Calculated properties

When the reaction Ru(tmm)(CO)3 → C7H5O3Ru* + H* (by C-H scission; Ru(tmm)(CO)3 = tricarbonyl(trimethylenemethane)ruthenium) at a full inhibitor layer of ethanol (bound by EtOH + OH* → C2H5O* + H2O; 5.7 per nm²) on OH-covered wurtzite CoO(0001) (5.7 bridging OH/nm²) as a model for the native oxide on Co (1.40 nm² cell) is calculated with optB88-vdW//r2SCAN+rVV10 (remark: not checked against measurements; the inhibitors move aside, over an unknown barrier; this method nearly closes the oxide's gap), the reaction energy (from the separated reactants to the adsorbed products) is 2.41 eV.